Calculated properties

DFT (r2SCAN) gives C₃GeSi₅Sn₃ (Cm) (-3% (001) biaxial strain) an elastic strain energy of 27.62 meV/atom and an average in-plane stress (tensile positive) of -8.486 GPa. vdW-DF3-opt1 gives zirconium titanium telluride (ZrTiTe₄) (P2/m) (+3.6% shear, axes [010] and [100]) an elastic strain energy of 2.415 meV/atom and a shearing stress (τ) of 0.767 GPa. rev-vdW-DF2 gives rhombohedral graphite (C) (R3̄m) (-1.2% (0001) biaxial strain) an elastic strain energy of 10.51 meV/atom and an average in-plane stress (tensile positive) of -15.89 GPa. SevenNet-0+D3(BJ) (machine-learned potential) predicts that Be2Sn2P3As (C2) (-2.4% biaxial strain in the (001) plane) has an elastic strain energy of 7.022 meV/atom and an average in-plane stress (tensile positive) of -2.322 GPa. WC predicts that rock salt OSr (Fm3̄m) (+3.6% shear, axes [001] and [110]) has an elastic strain energy of 3.720 meV/atom and a shearing stress (τ) of 1.974 GPa. DFT-PBEsol gives yttrium tungsten oxide (Y₆WO₁₂) (R3̄) (uniaxial [0001] strain of +2.4%, laterally clamped) an elastic strain energy of 5.944 meV/atom and an axial stress under uniaxial loading (tensile positive) of 5.737 GPa. r2SCAN+SOC predicts that AgInO₈Te₂ (C2/m) (+3% (001) biaxial strain) (remark: doubtful: it relaxed to a cell whose proportions differ from the given one's by over 8%) has an elastic strain energy of 6.195 meV/atom and an average in-plane stress (tensile positive) of 2.103 GPa. Stillinger-Weber (force field) gives CdZn4S2Te3 (R3m) (-1.6% biaxial strain in the (10-10) plane) an elastic strain energy of 5.399 meV/atom and an average in-plane stress (tensile positive) of -2.143 GPa. DFT (r2SCAN) gives GaAlBP3 (P3m1) (+1.5% biaxial strain in the (0001) plane, other dimensions held) an elastic strain energy of 5.523 meV/atom and an average in-plane stress (tensile positive) of 3.325 GPa. PET-OMAD-S (machine-learned potential) predicts that silver copper antimonide (AgCuSb) (F4̄3m) ((001) plane strained biaxially by -4.5%, remaining dimensions unchanged) has an elastic strain energy of 53.28 meV/atom and an average in-plane stress (tensile positive) of -11.31 GPa. DFT (LDA) gives Cd₂S₃SeZn₂ (Cmm2) (uniaxially strained by +1.2% along [010]) an elastic strain energy of 0.633 meV/atom and an axial stress under uniaxial loading (tensile positive) of 0.823 GPa. DFT (LDA) gives CaSe₄TeZn₄ (Imm2) (+4.5% shear, axes [100] and [010]) an elastic strain energy of 1.626 meV/atom and a shearing stress (τ) of 0.459 GPa. DFT (r2SCAN) gives β-cristobalite O₂Si (I4̄2d) (+4.5% (100) biaxial strain) an elastic strain energy of 18.08 meV/atom and an average in-plane stress (tensile positive) of 4.459 GPa. DFT-PBEsol predicts that cadmium zinc telluride (CdZnTe₂) (R3m) (+4.5% shear, axes [11̄00] and [0001]) has an elastic strain energy of 3.031 meV/atom and a shearing stress (τ) of 0.686 GPa. MACE-MPA-0 (machine-learned potential) gives SrPbHf2O6 (Imm2) (-2% uniaxial strain along [001]) an elastic strain energy of 3.935 meV/atom and an axial stress under uniaxial loading (tensile positive) of -4.469 GPa. PET-MAD-S 1.6 (machine-learned potential) predicts that BaFNiP (P4/nmm) ((001) plane strained biaxially by +1.6%, remaining dimensions unchanged) has an elastic strain energy of 4.543 meV/atom and an average in-plane stress (tensile positive) of 2.338 GPa.